First-principles data

[optB88-vdW] ScYSe3 (P21/m, No. 11): direction-averaged hole mass m_h (harmonic mean) = 0.522 m0
[HSE06+D3(BJ)] Al2InGaTe2SeS (Cm): direction-averaged hole mass m_h (harmonic mean) = 0.380 m0, shear modulus (VRH average) = 17.09 GPa, Young's modulus (Voigt–Reuss–Hill average) = 43.28 GPa, maximum phonon frequency at Γ (simulation cell) = 394.8 cm-1, ΔH_mix relative to In3GaTe2SeS (Cm) and Al3GaTe2SeS (Cm) = -5.694 meV atom⁻¹, Poisson's ratio (Voigt–Reuss–Hill average) = 0.267